Simulation summary

Q: What does DFT-HSE06 give for hexagonal Ta$_{2}$N [#162]?
A: The density of states within about 0.4 eV of the Fermi level is 0.275 states/eV per atom.

Task: estimate the DFT-HSE06 result for Bi substituting for Sn (site 2 of 2) in tetragonal Sn$_{3}$Si$_{5}$ [#121] (substitution level 1/15) (remark: doubtful: it includes the strain energy of another functional's geometry).
Answer: substitution energy 1.35 eV

Q: What does DFT-PBEsol give for a neutral Sn monovacancy in rhombohedral Ag$_{2}$CoSn$_{3}$Se$_{8}$ [#166] (28-site supercell)?
A: The density of states within about 0.4 eV of the Fermi level is 0.489 states/eV per atom, the net spin moment of the cell is 0.000 μB and the largest spin moment on one atom is 0.000 μB.

Task: estimate the WC result for a neutral W antisite on the Rh site (next to 12 Rh) in cubic WRh$_{7}$ [#225] (32-site supercell).
Answer: density of states within about 0.4 eV of the Fermi level 1.028 states/eV per atom

Task: estimate the DFT-r2SCAN result for monoclinic Sc$_{4}$IrAu$_{2}$In [#12].
Answer: density of states within about 0.4 eV of the Fermi level 0.583 states/eV per atom

Task: estimate the r2SCAN+SOC result for a neutral H interstitial in BaGa3Al4 [P4/mmm] (32-atom cell).
Answer: density of states within about 0.4 eV of the Fermi level 0.217 states/eV per atom

Task: estimate the r2SCAN+SOC result for the (11-20) surface of Nb2CuC [P63/mmc] (7.8 Å film) (remark: doubtful: it includes the strain energy of another functional's geometry).
Answer: surface energy 2.19 J/m²

Q: What does MACE-MPA-0 (machine-learned potential) give for the (11-20) surface of NiAg2Cu4 [R3m] (4.0 Å film)?
A: The surface energy is 1.19 J/m².

Q: What does DFT (LDA) give for Sr substituting for Mg in orthorhombic Mg$_{2}$RuH$_{4}$ [#63] (substitution level 1/16) (remark: doubtful: it includes the strain energy of another functional's geometry)?
A: The substitution energy is 0.29 eV.

Q: What does GAM give for tetragonal WRuNi$_{2}$ [#119]?
A: The calculated band gap is 0.00 eV.

Task: estimate the DFT-r2SCAN result for In substituting for Pb in triclinic Tl$_{2}$Pb$_{2}$Se$_{3}$ [#2] (substitution level 1/8) (remark: doubtful: it includes the strain energy of another functional's geometry).
Answer: substitution energy 0.57 eV

Q: What does DFT (LDA) give for the (10-10) surface of Sr6ZnBi2 [P-62m] (15.3 Å film)?
A: The density of states within about 0.2 eV of the Fermi level is 0.585 states/eV per atom.

Q: What does DSH give for Pb substituting for Sn in monoclinic SnC$_{2}$O$_{4}$ [#15] (substitution level 1/6)?
A: The calculated widest gap near the Fermi level is 5.217 eV and the calculated gap between filled and empty levels is 5.217 eV.

Q: What does GAM give for orthorhombic Ir$_{5}$Rh (110) [#38] (film thickness 5.8 Å) (remark: doubtful: it includes the strain energy of another functional's geometry)?
A: The surface energy is 2.59 J/m².

Q: What does DFT-HSE06 give for rhombohedral YGaSe$_{2}$ [#166]?
A: The calculated smallest direct gap is 2.025 eV.

Q: What does DFT-r2SCAN give for trigonal CaMgPt$_{2}$Al$_{2}$ [#164]?
A: The formation energy is -0.96 eV per atom.

Q: What does LAK give for rhombohedral Sn$_{2}$O$_{3}$ [#148]?
A: The median energy of the optical transitions is 6.507 eV.

Task: estimate the DFT-r2SCAN result for orthorhombic LiSrP [#62].
Answer: bulk modulus 45 GPa

Q: What does DFT-r2SCAN give for tetragonal MgCd$_{2}$Hg$_{2}$Se$_{5}$ [#119]?
A: The lattice constant a is 4.335 Å, the lattice constant c is 30.48 Å, the density is 6.059 g/cm³, the mean distance to the nearest neighbour is 2.639 Å and the shortest distance between two atoms is 2.580 Å.

Q: What does DFT-r2SCAN give for Ba4SSe3 [R-3m]?
A: The electron effective mass is 0.43 electron masses.

Task: estimate the SCAN+rVV10 result for neutral H at an interstitial site in orthorhombic SnSb$_{3}$ [#25] (32-atom simulation cell, Sn-rich chemical potentials) (remark: doubtful: it includes the strain energy of another functional's geometry).
Answer: formation energy 0.80 eV

Q: What does WC give for Sb substituting for Bi in cubic BaInBi$_{4}$ [#216] (x_Sb = 25%) (remark: doubtful: the cells may differ in a second way, such as a distortion that only some of them made, so their differences needn't come from the stated change)?
A: The reflectance at 589 nm is 65.69 %, the refractive index at 589 nm is 2.411, the extinction coefficient at 589 nm is 4.059, the refractive index at 193 nm is 0.588 and the extinction coefficient at 193 nm is 1.836.

Q: What does DFT-r2SCAN give for monoclinic Sc$_{3}$Zn$_{7}$Ga$_{2}$ (100) [#12] (film thickness 8.5 Å)?
A: The work function is 3.76 eV.

Q: What does DFT-r2SCAN give for P substituting for N (site 3 of 3) in trigonal Hf$_{3}$Zr$_{2}$TiN$_{6}$ [#164] (substitution level 1/24)?
A: The density of states within about 0.4 eV of the Fermi level is 0.318 states/eV per atom.